Calculated properties

Q: What does r²SCAN give for P solute at the Σ9 (221)[1-10] STGB in fcc Cu (GB solute coverage = 1.3 atoms nm⁻²) (remark: this method missed its lab check)?
A: The E_seg at the most stable site (reference: most stable site in bulk Cu, negative = bound) is -0.61 eV.